First-principles data

DFT-PBE predicts that rhombohedral BiRuO3 (R3c, rhombohedral) (remark: doubtful: it includes the strain energy of another functional's geometry) has an energy of formation of -0.87 eV per atom.
DFT-PBEsol gives tetragonal Pb3Se2Te (I4/mmm, tetragonal) an energy of formation of -0.46 eV per atom.
DFT (r2SCAN) predicts that monoclinic Nb2CN (C2/m, monoclinic) (remark: doubtful: it includes the strain energy of another functional's geometry) has an energy of formation of -0.94 eV per atom.
DFT-PBEsol predicts that tetragonal In4AlP4Sb (I-4, tetragonal) has an energy of formation of -0.24 eV per atom.